Simulation summary

Within DFT-r2SCAN, monoclinic Ba6Sn3AlIn2 (#8) is found to have a mean distance from Al to its 3 nearest neighbours of 2.783 Å and a mean distance from In to its 3 nearest neighbours of 2.948 Å.